Q: What does DFT-r2SCAN give for a neutral vacant Se site (VSe) (site 2 of 2) in Cd₂SSe (P3m1) (vs. pure elements, 32 atoms/cell)?
A: The defect formation energy is 3.09 eV.

As measured, unstrained ZnSe (wurtzite, P63mc) has a band gap of 2.8 eV (300 K, direct).
Task: estimate the DFT-PBEsol result for wurtzite ZnSe (P6₃mc) (+2% biaxial strain in the (0001) plane).
Answer: calculated widest gap near the Fermi level 1.161 eV and calculated gap between filled and empty levels 1.161 eV

Task: estimate the PBE+D3(BJ) result for YTaBr₈ (P2).
Answer: mean distance from Br to its nearest neighbour 2.562 Å

Q: What does SevenNet-0+D3(BJ) (machine-learned potential) give for In₂AlN₂As (Cm)?
A: The shear modulus (Hill average) is 23.42 GPa, the Young's modulus (Hill average) is 64.34 GPa, the highest zone-centre vibration of the computed cell is 581.9 cm⁻¹, the Poisson's ratio (Hill average) is 0.374, the Vickers hardness (empirical estimate) is 3.536 GPa and the longitudinal speed of sound in a polycrystal is 4.531 km/s.